Simulation summary

According to RPBE//rev-vdW-DF2, NO adsorbed on Ru(0001) precovered with 2.9 CH2CHCH2 per nm² (1.02 nm² cell) (remark: the same calculation in rev-vdW-DF2 missed its lab check on clean surfaces) has an energy of adsorption (negative = exothermic) of -2.15 eV and a ΔE_ads relative to the clean surface (positive = weaker adsorption) of 0.03 eV.